DFT results

* PdC10N2H10I2 (C2/m): r2SCAN+rVV10 m_h at 24° to the (001) plane normal 2.1 m_0, effective hole mass 10° away from the [10−1] direction 4.5 m_0
* orthorhombic BaGa2S2Se2 (No. 66): r2SCAN+rVV10 effective hole mass parallel to b 0.38 m_0, m*_h,a 1.1 m_0, m*_h,∥c 10 m_0
* Ba2GaNbO6 (R-3m): r2SCAN effective hole mass parallel to the ab plane 2.9 m_0, m*_h,∥c 5.1 m_0
* orthorhombic AsHg4I5 (No. 64): r2SCAN+rVV10 effective hole mass parallel to b 0.95 m_0, m*_h,a 0.97 m_0, m*_h,∥c 2.8 m_0
* monoclinic H3O8VY3 (No. 11): r2SCAN+U hole effective mass at 2° from the a axis 8.6 m_0, effective hole mass parallel to b 18 m_0
* monoclinic RbSc5Se8 (No. 12): r2SCAN+rVV10 m_h at 7° to [001] 2.8 m_0, hole effective mass perpendicular to that direction 0.42 m_0
* tetragonal Cs4O12Pu3Rb (No. 139): r2SCAN effective hole mass parallel to the ab plane 8.0 m_0, m*_h,∥c 2.4 m_0
* monoclinic C6H16N4O6 (No. 14): r2SCAN+rVV10 effective hole mass parallel to b 25 m_0